Calculated properties

crystal & symmetry & case & experiment & functional & remark & result \\
\hline
Ba$_2$HfMoO$_6$ & Fm$\bar{3}$m, No. 225 & - & - & r2SCAN meta-GGA & - & density of states within about 0.4 eV of the Fermi level 0.280 states/eV per atom; spin polarisation near the Fermi level 99.31 %; largest spin moment on one atom 1.236 μB \\
Al$_4$GaSb$_3$Se$_3$ & Pmm2, No. 25 & - & - & MS0 & doubtful: it includes the strain energy of another functional's geometry & energy of mixing from Al5Sb3Se3 and Ga5Sb3Se3 in the Pmm2 structure -24.53 meV/atom \\
(010)-oriented K$_2$PtSb$_2$ surface & Cmcm, No. 63 & 14.5 Å film & - & HISS & - & calculated band gap 1.3 eV \\
B6C & R-3m & Ge substituting for C, 1 in 8 & - & HSE06 hybrid DFT & - & density of states within about 0.4 eV of the Fermi level 0.095 states/eV per atom \\
AuIn$_2$ & Fm$\bar{3}$m, No. 225 & yttrium incorporated on the gold sublattice, 1 in 8 & - & r2SCAN meta-GGA & doubtful & density of states within about 0.4 eV of the Fermi level 0.340 states/eV per atom \\
Rh$_2$Pt & I4/mmm, No. 139 & - & - & LDA (VWN) & - & density of states within about 0.2 eV of the Fermi level 1.565 states/eV per atom; mean Fermi velocity 4.290 10⁵ m/s \\
Ta2TiNb3Pt2 & C2 & - & - & r2SCAN meta-GGA & - & density 13.15 g/cm³; mean distance to the nearest neighbour 2.634 Å; lattice constant a 7.302 Å; lattice constant b 7.297 Å; lattice constant c 5.112 Å; β of the conventional cell 90.12 ° \\
(010)-oriented ordered Mg$_{0.5}$Hg$_{0.5}$S surface & Cm, No. 8 & 6.2 Å film & - & r2SCAN meta-GGA & - & calculated band gap 2.2 eV \\
(100)-oriented Ba$_3$Pd$_2$Ga$_2$ surface & Immm, No. 71 & 6.5 Å film & - & DFT (PBEsol) & - & surface energy 0.7 J/m2 \\
(100)-oriented Pt$_7$Ag$_5$ surface & P2/m, No. 10 & 17.8 Å film & - & DFT (PBEsol) & - & density of states within about 0.2 eV of the Fermi level 0.935 states/eV per atom \\
(110)-oriented Sc$_3$Pd$_2$ surface & P4/mmm, No. 123 & 6.9 Å film & - & SevenNet-0 (machine-learned potential) & - & surface energy 0.9 J/m2 \\
Ta2Pt9Al & P4/mmm & - & - & SCAN & - & density of states within about 0.4 eV of the Fermi level 0.587 states/eV per atom \\
LaSnO & P4/nmm & C substituting for O, 1 in 8 & - & r2SCAN meta-GGA & - & density of states within about 0.4 eV of the Fermi level 0.369 states/eV per atom \\
Ti$_4$InSnC$_2$ & P$\bar{6}$m2, No. 187 & - & - & HSE06 hybrid DFT & - & density of states within about 0.2 eV of the Fermi level 0.293 states/eV per atom \\
GaB$_3$N$_3$P & P3m1, No. 156 & - & - & PET-OMAD-S (machine-learned potential) & - & volume 9 Å³/atom \\
PdIn & Pm-3m & W substituting for In, 1 in 16 & - & DFT (PBEsol) & - & substitution energy 3.0 eV \\
(100)-oriented Y$_2$Pt$_2$In surface & P4/mbm, No. 127 & 15.4 Å film & - & DFT (PBEsol) & - & work function 3.3 eV \\
(100)-oriented CuAsSe$_2$ surface & Pna2$_1$, No. 33 & 7.6 Å film & - & DFT (PBEsol) & - & ionization potential 4.9 eV \\
Pt3TeSSe4 & P3m1, No. 156 & neutral Te_Se (site 4 of 4), 36-atom cell & - & rMGGAC & - & density of states within about 0.4 eV of the Fermi level 0.190 states/eV per atom \\
In$_7$Te$_{10}$ & R32, No. 155 & - & - & r2SCAN+rVV10+SOC & doubtful: it includes the strain energy of another functional's geometry & formation energy -0.4 eV/atom \\
BaFe2Si2 & I4/mmm & - & - & DFT (PBEsol) & - & volume 18 Å³/atom \\
Y$_7$TaIr$_6$Au$_2$ & I4/mmm, No. 139 & middle pair & - & DFT (PBEsol) & doubtful & interaction energy of the pair (negative for attraction) -0.016 eV \\
(100)-oriented Al$_3$PAs$_2$ surface & C2, No. 5 & 17.8 Å film & - & DFT-LDA & - & ionization potential 5.6 eV \\
Hf$_2$IrAl$_8$ & P4/mmm, No. 123 & neutral interstitial carbon atom, 33-atom cell & - & r2SCAN meta-GGA & - & density of states within about 0.4 eV of the Fermi level 0.344 states/eV per atom \\
YCu$_6$O$_8$Cl & Fm$\bar{3}$m, No. 225 & - & a = 9.256 Å (298 K, neutron powder diffraction) & r2SCAN meta-GGA & - & lattice constant a 9.171 Å \\
(100)-oriented BaNb$_2$O$_6$ surface & Pbam, No. 55 & 9.1 Å film & - & MACE-MPA-0+D3(BJ) (machine-learned potential) & - & surface energy 0.9 J/m2 \\
BaCa$_2$ZnSe$_4$ & Cmcm, No. 63 & lutetium incorporated on the barium sublattice, 25% Lu & - & HSE06 hybrid DFT & doubtful & net spin moment of the cell 0.000 μB; largest spin moment on one atom 0.000 μB \\
Zr$_2$O & P312, No. 149 & neutral vacant oxygen site (site 3 of 5), 36-atom cell, Zr-rich & - & r2SCAN meta-GGA & - & formation energy -0.7 eV \\
Ba$_4$LiCu$_2$AgAs$_4$ & Cm, No. 8 & - & - & DFT (PBEsol) & - & energy of mixing from Ba2LiCuAs2 and Ba2CuAgAs2 in the Amm2 structure -7.193 meV/atom \\
Sb4S2SeTe3 & Cm & sheet, 1 layer & - & HISS+SOC & doubtful & electron affinity 5.1 eV \\
Zr$_3$TaSe$_8$ & - & two-dimensional crystal & - & WC & - & work function 5.1 eV \\
TaMo$_4$ & I4/mmm, No. 139 & niobium incorporated on the molybdenum sublattice (8-fold site), 1 in 20 & - & HSE06 hybrid DFT & doubtful: it includes the strain energy of another functional's geometry & substitution energy -0.3 eV \\